First-principles data

[r²SCAN+rVV10] TlF in Pm-3m: net magnetic moment μ = 0.00 μB per atom
[G₀W₀@r²SCAN] hexagonal zinc metatitanate: calculated Eg,dir − Eg (G0W0, no excitonic effects) = 0.02 eV
[r²SCAN+rVV10] tetragonal Ta5W4 in I4/mmm: bulk modulus = 250 GPa
[r2SCAN] Sc2Zr3N4 in C2/m: E_form = -1.84 eV atom⁻¹